Simulation summary

crystal  symmetry  case  theory  remark  result
amorphous InGaZnO4  -  O atom (bonded to 2 In, 1 Ga and 1 Zn; 2.77 Å from the defect) at an O vacancy (charge 0; the missing O was bonded to 3 In and 1 Zn; nearest metals Zn at 1.6 Å, In at 1.6 Å, In at 2.3 Å, In at 2.5 Å and Ga at 3.6 Å)  r2SCAN  not checked against measurements; a learned potential made the glass; with the core hole its sign may differ  initial-state O 1s binding energy relative to the average for oxygen in the defect-free film -0.03 eV; initial-state O 1s core-level binding energy shift relative to the same atom in the defect-free structure 0.29 eV
the reaction Ta(CH3CH(CH2)CH3)I4* → TaI4* + CH3CH(CH2)CH3* on Al-terminated Al3Ta(110)  -  -  optB88-vdW//rev-vdW-DF2  this method puts whole depositions too far uphill  reaction energy with each species adsorbed separately -1.12 eV
first intermediate in the aqueous cleavage of the Si-N bond of SiCl(OH)2-NHSiH3 (a cluster model of nitride with leftover Cl) by acid hydrolysis with H3O⁺  -  3 further explicit waters, etchant at 1 mol/L, associative path; at this point: adduct  B3LYP-D4/C-PCM  -  silicon–nitrogen separation along the bond to the leaving group 1.940 angstrom
distorted cubic TaN(100), bare, with adsorbed NO  -  0.65 intact molecules per nm²  r²SCAN+rVV10  the program warned about an electronic state; the thin slab distorts; the surface is metastable, as it has a lower form; a bond of the surface opens  net Bader charge of the adsorbate -1.32 e; change in work function on adsorption (ΔΦ) 0.40 eV; magnitude of the net Hirshfeld spin moment on the adsorbate 0.00 μ_B
amorphous Al2O3 on amorphous InGaZn4O7  -  Zn atom (bonded to 3 O at 1.86 to 1.93 Å; 3.3 Å from the defect's centre; 1.6 Å into the amorphous InGaZn4O7 from the interface) at an O vacancy with 2 N in place of 2 O beside it (charge 0; 1.3 Å into the amorphous Al2O3 from the interface) in a stack  PBEsol ΔSCF on HSE06 geometries  atoms' shifts narrowly missed their lab check; one small model of the interface; includes a wider rearrangement of the stack; atoms move off their sites  Zn 2p binding energy shift relative to the average inside the defect-free amorphous InGaZn4O7 0.58 eV; ΔE_init(Zn 2p) relative to the mean binding energy inside defect-free a-InGaZn4O7 0.75 eV; Zn 2p binding energy shift arising from final-state effects, relative to the average line inside the amorphous InGaZn4O7 in the absence of the defect -0.17 eV
wurtzite GaN  P63mc, hexagonal  B-for-Ga substitution, total magnetic moment 1 μB for q = +1 and 0 μB for q = 0  HISS  other motions may carry the capture; from an extrapolated curve; such barriers missed their lab check, and real ones can be far lower  Marcus barrier for electron capture in charge state +1 0.50 eV
the aqueous cleavage of the B-N bond of B(OH)2-NHB(NH2)2 (a cluster model of boron nitride) by water  -  3 further explicit waters, in pure water, associative path  ωB97M-V/SMD//B3LYP-D4  this method missed its lab check; in ωB97M-V/SMD it lies below a neighboring minimum, so is no barrier from that side  Gibbs free energy of the first transition state (B-O bond formation) relative to the separated reactants at 25 °C 58.4 kJ mol⁻¹
wurtzite GaN alloyed with Sc at 25% of the cation sites  -  (0001) film, -1% epitaxial strain, one Ga36Sc12N48 SQS supercell  r²SCAN+rVV10  this method missed its lab check  ε∞ (E ⊥ c) 5.63; high-frequency relative permittivity ε∞ along c 5.82
reaction AlCpCl* → AlCl* + (Cp)* on Al/Ir-terminated IrAl(110)  -  -  optB88-vdW//rev-vdW-DF2  this method puts whole depositions too far uphill  reaction energy with each species adsorbed separately 0.14 eV
reaction Mo(CH2CHCH2)Cp(CO)2* + H* → MoCp(CO)2* + CH3CHCH2* on Mo(111)  -  -  r²SCAN+rVV10//rev-vdW-DF2  this method puts whole depositions too far uphill  reaction energy with each species adsorbed separately -1.33 eV
gas-phase dissociative electron attachment e⁻ + NHtBu → tBu⁻ + NH  -  parent molecule: tert-butylaminyl radical  B2GP-PLYP-D3(BJ)//ωB97X-D3(BJ)  not checked against measurements  thermochemical onset at 0 K 3.34 eV
fluorinated α-Al2O3(0001) with 10.2×10¹⁴ F/cm²  -  reaction Al* + 3 F* + NH3(g) → Al vacancy + AlF3(NH3)(g) at a top Al atom (originally bonded to 3 F and 3 O), with surface reconstruction, 1.37 nm² surface cell  HSE06-D3(BJ)//r²SCAN+rVV10  not checked against measurements; the starting site has a lower form; the surface has many rebuilt forms, and lower ones may exist  energy change of the overall reaction per etched atom 2.72 eV
gaseous TiFCl  -  name: chlorofluorotitanium  ωB97M-V//ωB97X-D3(BJ)  a ground state's spin is unsure  weight of Ti-centered 4s orbitals in the relaxed anion's excess-electron orbital 61 %; weight of Ti-centered 3d orbitals in the relaxed anion's excess-electron orbital 36 %; root-mean-square (RMS) radius of the orbital occupied by the extra electron in the geometry-optimized anion 2.1 angstrom
zinc-blende GaSb  F-43m  Ge on Sb's site, charge -1, no free-carrier scattering  r²SCAN + T-matrix and Boltzmann transport  this method missed its lab check on dopants that give free carriers; the defect's scattering is probably a little low  n_defect for a 10% reduction in κL at 300 K 6.6e+19 per cm³; n_defect for a 50% reduction in κL at 300 K 9.1e+20 per cm³
non-polar orthorhombic HfO2 (space group Pbcn) doped with 6.25 cat.% Sc and charge-balanced by oxygen vacancies on 1.56% of oxygen sites  -  zero pressure, one Hf30Sc2O63 SQS  HSE06 on r²SCAN+rVV10 geometries  not checked against measurements  highest occupied level relative to that of the polar Pca2_1 phase, aligned at the anions -0.39 eV; lowest unoccupied level relative to that of the polar Pca21 phase, aligned at the anions -0.11 eV
oxygen vacancy near the a-HfO2/a-In3GaZn2O8 interface  -  at a depth of 2.0 Å in amorphous HfO2 from interface 1, with 2 Hf and 1 Zn nearest neighbors  r2SCAN  one site in one model; one charge is only metastable; not converged with the cell's size; a lower structure may be missing; the same calculation in HSE06 missed its lab check  thermodynamic charge-state transition energy (+2/0) measured from the valence band top of amorphous In3GaZn2O8 1.82 eV
SiBCN glass (H atomic fraction 8%, model stoichiometry Si28B24N54C8H10)  -  reaction Si-C + H2 → Si-H + H-C of one molecule with one Si-C bond, for a single bond of 1.9 Å chosen as representative, the attacked Si having 3 N and 1 C nearest neighbours and the leaving C having 2 B and 2 Si at 99°, 107° and 119° to the bond, molecule adjacent prior to reaction  r²SCAN+rVV10  the glass is a bond-switching model  atoms-in-molecules (AIM) charge on the Si undergoing attack 3.00 e; QTAIM charge of the leaving C atom -2.74 e; net atomic charge of the molecule's attacking H from Bader analysis -0.05 e; Bader charge on the transferred H atom 0.04 e
B3 AlSb  -  Ta-for-Al substitution  DD-RSH-CAM  -  d_min(Ta–Sb), q = +1 2.71 angstrom; distance of the Ta atom from the lattice site, charge +1 0.10 angstrom; d_min(Ta–Sb), q = 0 2.72 angstrom; distance of the Ta atom from the lattice site, charge 0 0.05 angstrom
polar Pca2₁ HfO2 with cation-site Ta and anion-site N fractions of 3.12% and 1.56% respectively  -  0 GPa, one Hf31TaO63N quasirandom supercell, lowest of the unconstrained ferroelectric switching paths found, 32 formula units  PBEsol  not checked against measurements  ferroelectric switching energy barrier 58.4 meV per formula unit
gas-phase ion-pair formation e⁻ + RhCp(PH3) → Rh(PH3)⁺ + Cp⁻ + e⁻  -  -  PBE0-D3(BJ)//ωB97X-D3(BJ)  not checked against measurements; a ground state's spin is unsure  thermochemical onset at 0 K 7.95 eV
the third intermediate in the aqueous cleavage of the Ge-O bond of Ge(OH)2F-OGe(OH)3 (a cluster model of GeO2) by F⁻  -  3 further explicit waters, etchant at 1 mol/L, associative path; at this point: adduct  ωB97M-V/SMD//B3LYP-D4  -  Ge-O Wiberg bond order (bond to the leaving group) 0.25; IAO atomic charge at the Ge centre 1.76 e; IAO atomic charge on the departing O atom -0.81 e
P on the Si site at the coincidence interface between tetragonal WSi2(110) and Ti-terminated TiN(111)  -  lowest-energy site, one solute atom per 0.71 nm², 4:9 surface unit cell match, twist angle 0.2°, TiN strain 1.2% and 0.4%  r2SCAN  an idealized interface, with no sites tried inside the TiN  shortest P-Ti distance from the solute 2.40 angstrom; shortest P-W distance from the solute 2.46 angstrom; shortest P-Si distance from the solute 2.52 angstrom; Bader charge of the P solute -0.99 e; Hirshfeld spin moment of the P solute 0.00 μ_B; V_Vor(P solute) 13.1 Å³
Σ9 (111)/(-1-15)[1-10] asymmetric tilt grain boundary in bcc Nb  -  -  PBEsol  not checked against measurements; may depend on the cell's size  separation energy 3.95 J/m^2
2H-MoS2  -  Pd-for-Mo substitution  r²SCAN+rVV10 with HSE06 band edges  a charge may not be stable; a lower state may be missing  q_min (lowest stable charge state) -2 e
clean MgO(100) slab  -  Cl atom (bonded to Si, and to Mg of the surface) of intact adsorbed SiMe3Cl, surface concentration Γ = 0.71 nm⁻²  HSE06 ΔSCF on r²SCAN+rVV10 geometries  not checked against measurements; at best metastable, as a reacted form is lower  core-level shift (CLS) of Cl 2p3/2 with respect to Cl bound to Si in the free chlorotrimethylsilane molecule -0.48 eV
TiO2(101) (anatase, clean surface)  -  etch step *Ti + *OH + HBr(g) → *Ti-Br + H2O(g) (HBr turning OH into H2O; once the site has reacted with 1 HBr), cell area 1.16 nm²  r²SCAN+rVV10  not checked against measurements; the barrier may be largely the molecule's release from another site  reaction barrier measured from the adsorbed initial state 0.58 eV; transition state energy ETS referenced to the free reactants -0.19 eV; reverse activation energy relative to the adsorbed products 0.55 eV; max(E_later − E_earlier) over all pairs of states on the reaction pathway, desorption included 0.85 eV
free-standing (100) film of 3 cation layers cut from body-centred tetragonal (P42/mnm) ZnO  -  pristine surface, indexed using lattice parameters 5.5, 5.5 and 3.3 Å  r²SCAN+rVV10  not checked against measurements  modulus of the in-plane polar displacement uIP (cations relative to anions, slab centre) 0.023 angstrom; unsigned cation–anion polar displacement along the film normal at mid-thickness 0.000 angstrom
perovskite BaZrO3 with 4 Ca for Ba in 8 formula units  -  one quasi-random cell, stress-free, space group Pm  r²SCAN+rVV10  not checked against measurements  maximum displacement of oxygen atoms from their ideal sites 0.57 angstrom
bare Mo(110) vs. a-SiO2 (4.1 OH/nm²)  -  initial uptake of dichlorobis(cyclopentadienyl)hafnium with no inhibitor, precursor pressure of 10 Pa  transition-state theory on optB88-vdW//r²SCAN+rVV10 (no better than guessing on published processes)  r2SCAN+rVV10 missed its lab check on sticking probabilities; first steps on ideal surfaces, not a film's selectivity; one patch of a glass that a learned potential made; the reference surface relaxed to a lower form; the slab has a lower form; this approach missed its lab check on selectivity; uptake on Mo(110) may be too high; uptake on SiO2 may be too low  log10 of the uptake selectivity for Mo(110) over SiO2 (ratio of rates) at 250 °C 2.2; log10 of the uptake selectivity for Mo(110) over SiO2 (ratio of rates) at 350 °C 3.0
homogeneous gas reaction in which SiCl(CH3)3 and AlH3 swap ligands to yield SiHCl(CH3)2 and AlH2(CH3)  -  -  PBE0-D3(BJ)//ωB97X-D3(BJ)  not checked against measurements  enthalpy barrier at 298 K with respect to the free reactants on the singlet potential energy surface 78.9 kJ mol⁻¹
NiSi  Pnma  off-center C on Ni's site  RPBE  not checked against measurements  formation energy relative to the most stable C site in the extreme Ni-rich limit, where a native defect has zero formation energy 1.08 eV; formation energy relative to the most stable C site in the extreme Si-rich limit, where a native defect has zero formation energy 0.00 eV; defect formation energy relative to the lowest-energy C site, with chemical potentials halfway between their extremes 0.00 eV
an isolated pair of neutral Sc and Pd atoms  -  lowest electronic state found, classical scattering by the repulsive part of the potential, by centre-of-mass energy  scalar-relativistic LDA  not checked against measurements  diffusion cross-section Q⁽¹⁾ at E = 100 eV 3.75 Å²; diffusion cross-section Q⁽¹⁾ at E = 300 eV 2.40 Å²; diffusion cross-section Q⁽¹⁾ at E = 1000 eV 1.35 Å²; diffusion cross-section Q⁽¹⁾ at E = 3000 eV 0.686 Å²